Q: What does GGA-PBEsol give for the point defect P_i in sapphire (alumina) (defect charge of -1)?
A: The interatomic distance r(P–Al) to the 3rd through 4th closest Al atoms is 2.22 Å and the k_stretch(P–Al) for the 3rd–4th nearest Al is 11.8 eV/Å².